Computed values

AlCaGaS4 (P4/nbm) by vdW-DF3-opt1 → hole effective mass mh* harmonically averaged over directions 0.764 m0
CsCl-type RuV, +4.5% uniaxial strain along [111], other dimensions held by HISS → DOS within ~0.2 eV of EF 0.896 states/eV per atom, mean magnitude of the group velocity on the Fermi surface 4.934 10⁵ m/s, E_strained − E_unstrained 6.943 meV atom⁻¹, uniaxial stress σ (positive in tension) 8.821 GPa